According to r²SCAN, an O atom (of a hydroxyl; neighbours Zn at 1.99 Å (which has 4 O), Zn at 2.03 Å (4 O), Zn at 2.10 Å (4 O); H at 1.007 Å; 1.01 Å from the defect) at interstitial H (charge -1; as a hydroxyl; nearest metals Zn at 2.4 Å, Zn at 2.4 Å, Zn at 2.5 Å, Zn at 2.6 Å and Ga at 2.7 Å) in a-Ga-Zn-O (cation ratio Ga:Zn = 1:1) (remark: not checked against measurements; a learned potential made the glass; metals trap two of the electrons; includes a lasting rearrangement of the glass; without the cell's charged background, about 0.2 eV higher per unit of positive charge; with the core hole its sign may differ) has an initial-state O 1s binding energy relative to the average for oxygen in the defect-free film of 0.51 eV and an initial-state contribution to the O 1s binding energy shift, referenced to the same atom with no defect present of 1.01 eV.
According to r²SCAN, an O atom (bonded to 2 In, 1 Ga and 1 Zn; 2.90 Å from the defect) at an O vacancy holding one H (charge +1; as H on metal; the missing O was bonded to 2 In and 2 Ga; nearest metals In at 2.1 Å, Ga at 2.2 Å, Ga at 2.4 Å, In at 2.5 Å and Zn at 2.9 Å) in a-InGaZnO (In:Ga:Zn = 2:3:1) (remark: not checked against measurements; a learned potential made the glass; without the cell's charged background, about 0.2 eV higher per unit of positive charge; with the core hole its sign may differ) has an initial-state O 1s binding energy relative to the average for oxygen in the defect-free film of -0.26 eV and an initial-state contribution to the O 1s binding energy shift, referenced to the same atom with no defect present of -0.10 eV.
According to r²SCAN, an O atom (bonded to 2 In and 1 Ga; 3.01 Å from the defect) at an O vacancy holding one H (charge +1; as H on metal; the missing O was bonded to 3 In and 1 Zn; nearest metals In at 2.2 Å, In at 2.3 Å, Zn at 2.5 Å, In at 2.6 Å and Ga at 3.3 Å) in amorphous In-Ga-Zn oxide (In:Ga:Zn = 4:1:1) (remark: not checked against measurements; a learned potential made the glass; without the cell's charged background, about 0.2 eV higher per unit of positive charge; with the core hole its sign may differ) has an initial-state O 1s binding energy relative to the average for oxygen in the defect-free film of -0.16 eV and an initial-state contribution to the O 1s binding energy shift, referenced to the same atom with no defect present of 0.08 eV.
According to r²SCAN, an O atom (bonded to 3 Zn; to 4 Zn without the defect; 2.97 Å from the defect) at an O vacancy holding two H (charge 0; as two H on metals; the missing O was bonded to 4 Zn; nearest metals Zn at 1.7 Å, Zn at 2.0 Å, Zn at 2.1 Å, Zn at 2.6 Å and In at 3.1 Å) in a-In-Zn-O (cation ratio In:Zn = 1:5) (remark: not checked against measurements; a learned potential made the glass; with the core hole its sign may differ) has an initial-state O 1s binding energy relative to the average for oxygen in the defect-free film of -0.61 eV and an initial-state contribution to the O 1s binding energy shift, referenced to the same atom with no defect present of -0.12 eV.